1. Nb2RuB2 (P4/mnc): r2SCAN ω_p 3.03 eV, root mean square (RMS) electron velocity on the Fermi surface 2.86 ×10⁵ m/s, product of electrical resistivity ρ and carrier mean free path λ 16.6 ×10⁻¹⁶ Ω m², smallest intraband plasma frequency 3.02 eV, ħω_p (max) 3.06 eV, electrical resistivity times electron mean free path (ρ·λ) for transport along the best axis 16.4 ×10⁻¹⁶ Ω m²
2. SnSbS2Br (P21/m): r²SCAN+rVV10 VB1–VB2 splitting 0.38 eV
3. InZrCl5 (C2/c): r²SCAN+rVV10 energy above the hull (EAH) 70 meV atom⁻¹, cohesive energy of the solid 3.96 eV atom⁻¹, mass per unit volume 3.25 g/cc
4. monoclinic La6Rh2In (C2/m, No. 12): r2SCAN abs. cross section per particle volume (small sphere in water, 400–700 nm) 17 μm²/μm³, abs. cross section per particle volume (small sphere in water, 700–1350 nm) 4.7 μm²/μm³
5. Tl3Ce2YSe6 (C2/m): r²SCAN+rVV10 per-atom electron population of the occupied Y(4d) states 1.7, per-atom electron population of the occupied Se(4p) states 4.6, Se 4p-band center vs. VBM (occupied states) -2.85 eV
6. orthorhombic Ta2Co3Ir3 (Pmmm, No. 47): r2SCAN shortest Ta–Co bond length 2.64 Å, shortest Ta–Ir bond length 2.64 Å, shortest Co–Ir bond length 2.65 Å
7. Mo2Rh2Pt (C2/c): r2SCAN density of states at the Fermi energy 0.80 per eV per atom
8. rhombohedral CaMgTi2O6 (R3, No. 146): r2SCAN n-type DOS effective mass 16 m_e, 300 K effective density of conduction-band states N_C 1.6e+21 cm^-3, energy of the next conduction band above the lowest one 0.15 eV, effective hole mass 3.0 m_e, m*_DOS,h 14 m_e, effective density of states at the valence band edge at 300 K 1.3e+21 cm^-3
9. triclinic iron(II) pyroborate (P-1, No. 2): r²SCAN+U single-crystal elastic constant C11 141 GPa, single-crystal elastic constant C12 95.3 GPa, single-crystal elastic constant C13 105 GPa, single-crystal elastic constant C22 271 GPa, single-crystal elastic constant C23 122 GPa, single-crystal elastic constant C33 221 GPa
10. triclinic C15H10ClNO2 (P-1, No. 2): r²SCAN+rVV10 shortest C–H bond length 1.08 Å, shortest C–O bond length 1.21 Å, shortest C–N bond length 1.37 Å, d_NN(C–C) 1.38 Å, shortest C–Cl bond length 1.74 Å
11. tetragonal K2MnCl5 (I4mm, No. 107): r²SCAN+U+rVV10 energy above the hull (EAH) 47 meV atom⁻¹, mass per unit volume 2.31 g/cc
12. tetragonal Y4Ga2Te (I-42d, No. 122): r2SCAN mean net atomic charge of Y from Bader analysis 1.51 e, mean net atomic charge of Ga from Bader analysis -2.21 e, mean net atomic charge of Te from Bader analysis -1.62 e